Simulation summary

| Compound | Case | Functional | Remark | CBM depth below vacuum [eV] |
|---|---|---|---|---|
| ordered GaTe0.5Se0.5 | isolated sheet, uniaxial strain ε_yy = +2%, y in-plane and ⊥ shortest lattice vector | r2SCAN meta-GGA | doubtful | 4.18 |